Calculated properties

[r²SCAN] Ru-site Ni at the [1-10] symmetric tilt Σ3 (111) grain boundary in CsCl-type RuAl, 1 solute atom per 0.62 nm² (remark: not checked against measurements): lowest segregation energy, referenced to a substitutional site in bulk RuAl (negative values favour segregation) = 0.18 eV